bare W(110), reaction Hf(NMe2)4 → C8H23HfN4* + H* (by C-H scission; Hf(NMe2)4 = tetrakis(dimethylamido)hafnium) at a full inhibitor layer of acetylacetone (enol) (bound by Hacac → C5H7O2* + ½ H2; 2.7 per nm²), 1.48 nm² cell, gas at 10 Pa / transition-state theory on rev-vdW-DF2//r²SCAN+rVV10 (remark: not checked against measurements; an unconfirmed saddle; with estimated vibrations) / activation energy of the reaction from the adsorbed state, from the local Arrhenius slope at 250 °C 1.63 eV / decadic logarithm of the rate coefficient in s⁻¹ for reaction out of the adsorbed state at 250 °C -7.2 / log10 of the reaction probability at 250 °C -21.2
an isolated pair of neutral Ge and Pt atoms, lowest electronic state found, classical scattering by the repulsive part of the potential, by centre-of-mass energy / scalar-relativistic CCSD(T) (remark: not checked against measurements) / transport cross section at 100 eV 4.65 Å² / transport cross section at 300 eV 3.08 Å²
Y-Ta co-doped m-HfO2 (P21/c), 6.25 cat% Y and 6.25 cat% Ta, clamped to the polar phase's (001) plane at 0% biaxial strain, in its own lowest orientation, one quasi-random Hf28Y2Ta2O64 cell / HSE06 on r²SCAN+rVV10 geometries (remark: not checked against measurements) / theoretical electronic band gap (counting any defect levels) 5.33 eV
bare TiN(100), reaction [C4H4N]* + MoO2Cl2 → Cl* + [C4H4N]MoO2Cl* at a full inhibitor layer of pyrrole (bound by pyrrole → C4H4N* + ½ H2; 3.9 per nm²), 1.78 nm² cell / r²SCAN+rVV10 (remark: its electronic state is in doubt; other bonds change too) / QTAIM charge of the reacting Ti atom at the transition state 1.97 e / QTAIM charge of the reacting N atom at the transition state -1.31 e / QTAIM charge of the reacting Mo atom at the transition state 2.33 e / QTAIM charge of the reacting Cl atom at the transition state -0.62 e
gaseous Fe(CO)4(CNMe)⁺, doublet, cation of: tetracarbonyl(methyl isocyanide)iron / ωB97X-D3(BJ) / Hirshfeld spin pop. per CO ligand (max) 0.03 / Hirshfeld spin population on the methyl isocyanide ligand 0.02
wurtzite AlN containing 16.7 at.% boron relative to total cations, (0001) film at +3% biaxial strain, one quasi-random Al40B8N48 cell / r²SCAN+rVV10 / (Z*_11 + Z*_22)/2 of Al, mean, with axis 3 along c 2.56 e / average Born effective charge of Al along the c axis 2.78 e / (Z*_11 + Z*_22)/2 of B, mean, with axis 3 along c 2.43 e / average Born effective charge of B along the c axis 2.35 e / (Z*_11 + Z*_22)/2 of N, mean, with axis 3 along c -2.54 e / average Born effective charge of N along the c axis -2.71 e
CH3C(O)O* → CH3CO* + O* on Rh(111) / harmonic transition-state theory on optB88-vdW//rev-vdW-DF2 (remark: the same calculation in rev-vdW-DF2 missed its lab check on barriers) / log10(k_f/s⁻¹) at 200 °C 0.4 / log10(k_f/s⁻¹) at 300 °C 2.4 / log10(k_f/s⁻¹) at 400 °C 3.8 / log10(k_rev/s⁻¹) at 300 °C, per site at unit coverages 4.4
monoclinic ZrO2 in P21/c, Cu on Zr's site, with the pure elements as reservoirs / HSE06 (remark: a hybrid suits this metal reservoir poorly; not checked against measurements) / ΔE_f(q = -2) with the Fermi energy at the VBM 14.85 eV / ΔE_f(q = -3) with the Fermi energy at the VBM 19.00 eV
4H-SiC in P63mc, Si on C's site next to interstitial N, 4H polytype, charge +1, on the C site with 4 Si at 1.88 to 1.90 Å, atom: Si with 1 N at 1.68 Å, 1 C at 2.08 Å and 3 Si at 2.11 to 2.29 Å, part of the defect / HSE06 ΔSCF on r²SCAN geometries (remark: such values missed their lab check; the frozen core may make Si's shifts 10 to 20% too large) / ΔE_B(Si 2p) relative to the perfect-crystal Si site average -0.46 eV
Ga-Zn-O in the amorphous phase (Ga:Zn at. ratio 5:1), Zn atom (bonded to 4 O; to 5 O without the defect; 3.80 Å from the defect) at an O vacancy holding one H (charge +1; as H on metal; the missing O was bonded to 3 Ga; nearest metals Ga at 1.8 Å, Ga at 2.0 Å, Ga at 2.0 Å, Zn at 3.2 Å and Ga at 3.4 Å) / HSE06 on r²SCAN geometries (remark: such values missed their lab check; a learned potential made the glass; includes a lasting rearrangement of the glass) / zinc-67 quadrupolar coupling C_Q 24.0 MHz
corundum (Al2O3), nitrogen–carbon complex (N_O–C_O), charge +1, spin 1, about C1 symmetry, nucleus: Al with 5 O at 1.86 to 1.99 Å and 1 C at 2.02 Å, 2.02 Å from the atom with the most spin / DD-PBE0 on HSE06 geometries (remark: the ground state is unsure) / net spin within the atom's Voronoi cell 0.078 electrons
bulk crystalline NiCl2 in R-3m, etch reaction NiCl2(s) + 2 CH3CN(g) → NiCl2(CH3CN)2(g) / ωB97M-V//r²SCAN+rVV10 (remark: only r2SCAN+rVV10 has a lab check's verdict; another spin state is close in energy) / net reaction energy per atom removed 1.05 eV